{"compound": "the aqueous cleavage of the Si-N bond of SiF3-N(CH3)SiH3 (a cluster model of SiCN) by water (helped by H3PO4)", "system": "3 further explicit waters, etchant at 1 mol/L, associative path", "method": "ωB97M-V/SMD//B3LYP-D4", "remark": "this method missed its lab check; no saddle was found, so a constrained structure stands in for it", "TS5 electronic energy for the Si–N scission step referenced to the reactants at infinite separation [kJ mol⁻¹]": -52.7}